First-principles data

With GGA-PBEsol, we obtain for the (10-11) surface of MgFe6Ge4 (R-3m) (8.4 Å film) a magnetic moment of 0.9 Bohr magnetons per atom.

With r2SCAN+rVV10, we obtain for Pt4SSe5Te2 (Pm, monoclinic) (remark: doubtful) an average DOS within approximately ±0.4 eV of the Fermi level of 0.254 states/eV per atom.

Calculations on the Si_As defect in ZnCa2NAs (P4/mmm, tetragonal) (1 of 6 replaced) with r2SCAN+SOC yield a substitutional energy of 2.3 eV.

Calculations on GaBa (P63/mmc, hexagonal) with HSE yield an average DOS within approximately ±0.2 eV of the Fermi level of 0.961 states/eV per atom.

Calculations on Al3BP3As (Pmm2, orthorhombic) with HSE yield a ΔHf of -0.4 eV per atom.

Calculations on B substituting for Ga (site 5 of 5) in Ga7AlP6As2 (Cmm2) (7.14% B) with TASK yield a calculated widest gap in the density of states around EF of 1.919 eV and a calculated gap between the highest occupied and lowest unoccupied levels of 1.919 eV.

With HSE12, we obtain for MgAu4CuAl2 (R-3m) a calculated band gap of 0.0 eV.

Calculations on VTiC (R3m, rhombohedral) with OFR2 yield an average DOS within approximately ±0.2 eV of the Fermi level of 0.875 states/eV per atom and an average Fermi velocity of 2.676 10⁵ m/s.

With r²SCAN, we obtain for the V2SrO6 (110) surface (C2/m, monoclinic) (d_slab = 6.7 Å) an average nearest-neighbor distance of 1.768 Å, a separation of the film's two opposite outermost atomic planes of 5.191 Å and a shortest interatomic distance d_min of 1.618 Å.

Calculations on the Vac_Se^× defect (next to 3 V) in GaFeV3Se8 (R3m, rhombohedral) (relative to the pure elements, supercell of 26 atoms) with PET-OMat-S (machine-learned potential) yield an E_form of 2.9 eV.

Calculations on a two-dimensional crystal of RuS (P4/nmm, tetragonal) (4L) with vdW-DF2 yield a cleavage energy of 0.3 J m-2.

With DFT-LDA, we obtain for the half-Heusler RuHfSb (110) surface (d_slab = 17.7 Å) (remark: doubtful: it includes the strain energy of another functional's geometry) a surface energy σ of 1.7 J m-2.

With vdW-DF-cx, we obtain for the V_Sn^× defect in Sn4Ir (C2/m, monoclinic) (Ir-rich limit, 30-atom supercell) (remark: doubtful: it includes the strain energy of another functional's geometry) an E_form of 1.5 eV.

Calculations on the Ge_Al defect in Al4IrYSi2 (P4/mmm, tetragonal) (1 of 16 replaced) with OFR2 (remark: doubtful: it includes the strain energy of another functional's geometry) yield a substitutional energy of 1.0 eV.

Calculations on the ZnNbSc2 (110) surface (P4/mmm, tetragonal) (d_slab = 6.5 Å) with r²SCAN yield a work function Φ of 3.5 eV.

With HISS, we obtain for SnCs2BrI3 (Immm, orthorhombic) a calculated smallest direct gap of 1.579 eV and a direction-averaged hole mass mh (harmonic mean) of 0.167 mₑ.

Calculations on the V_As^× defect (next to 4 Al) in Al4Ga2As3Sb3 (P3m1, trigonal) (relative to the pure elements, supercell of 48 atoms) with GGA-PBEsol yield an E_form of 3.3 eV.

Calculations on a slab cut parallel to the (110) plane of Ag3Y2Ba (thickness ≈ 8 Å, indices referred to the ordered cell, Ca substituted for the outermost Ba) with HSE yield a calculated band gap of 0.0 eV.

Calculations on the Cl_O defect in IrBa2O4 (P4/mmm, tetragonal) (1 of 16 replaced) with r²SCAN (remark: not the ground state) yield a net spin magnetization integrated over the cell of 11 Bohr magnetons and a maximum local spin moment of 1.348 Bohr magnetons.

Calculations on a neutral Hf vacancy in HfIr2Zn (Fm-3m) (32-atom cell) with r2SCAN+SOC (remark: doubtful) yield an average DOS within approximately ±0.4 eV of the Fermi level of 0.306 states/eV per atom.

Calculations on In2AlGa2As4Sb (Cm) with WC (remark: doubtful: it includes the strain energy of another functional's geometry) yield an energy relative to the composition-weighted average of In2Ga3As4Sb and In2Al3As4Sb in their Imm2 forms of -1.779 meV/atom.

Calculations on ZnCd5S4TeSe (Pm, monoclinic) with GGA-PBEsol yield a direction-averaged hole mass mh (harmonic mean) of 0.233 mₑ and an energy relative to the composition-weighted average of Cd5ZnS4Se2 and Cd5ZnS4Te2 in their Pmm2 forms of 0.665 meV/atom.

With HSE, we obtain for a neutral N interstitial in ScInN2 (C2/c) (32-atom cell, from the pure elements) (remark: doubtful: it includes the strain energy of another functional's geometry) an E_form of 3.9 eV.

With r²SCAN, we obtain for the V_Te^× defect (site 1 of 2) in La4AsTe3 (R-3m, rhombohedral) (relative to the pure elements, supercell of 32 atoms) an E_form of 4.4 eV.

Calculations on the CrW (001) surface (P4/nmm, tetragonal) (d_slab = 18.0 Å) with HSE12s (remark: doubtful: it includes the strain energy of another functional's geometry) yield a surface energy σ of 4.5 J m-2.

With optB88-vdW, we obtain for the V_Co^× defect in Al4PtCo2Ru (R-3m, rhombohedral) (32-site supercell) an average DOS within approximately ±0.4 eV of the Fermi level of 0.396 states/eV per atom.

With r2SCAN+rVV10, we obtain for Pd2CoCuIn8 (I4/mmm) a ΔHf of -0.2 eV per atom.

With EV93, we obtain for the MoVN2 (11-20) surface (P-6m2, hexagonal) (d_slab = 4.2 Å) an average DOS within approximately ±0.2 eV of the Fermi level of 0.778 states/eV per atom.

With vdW-DF2, we obtain for the W6Ta5Ti (001) surface (Immm, orthorhombic) (d_slab = 6.8 Å) (remark: doubtful: it includes the strain energy of another functional's geometry) a surface energy σ of 2.4 J m-2.

With GGA-PBEsol, we obtain for the Ga2Ru3V3 (11-20) surface (R3m, rhombohedral) (d_slab = 6.3 Å) a surface energy σ of 2.5 J m-2.

With PET-OMat-S+D3(BJ) (machine-learned potential), we obtain for the V_S^× defect (site 1 of 5) in Pt4TiS10 (P-3m1, trigonal) (relative to the pure elements, supercell of 45 atoms) an E_form of 2.2 eV.

Calculations on Ac4Se2TeSH4 (C2/m) with HSE yield an average volume per atom of 22 Å³ per atom.